Calculated properties

Within HSE06 on r2SCAN geometries, an O atom (bonded to 1 In, 1 Ga and 1 Zn; 3.05 Å from the defect) at interstitial H (charge -1; as a hydroxyl; nearest metals Ga at 2.4 Å, Zn at 2.5 Å, Ga at 3.1 Å, Ga at 3.6 Å and Zn at 3.6 Å) in amorphous InGaZnO4 with a low mass density of 5.24 g cm⁻³ (remark: such values missed their lab check; a learned potential made the glass; it may ionize in a larger cell; metals trap two of the electrons, and in HSE06 such forms are almost never as stable as charge +1; includes a lasting rearrangement of the glass) is found to have a quadrupole coupling C_Q of ¹⁷O of 5.79 MHz.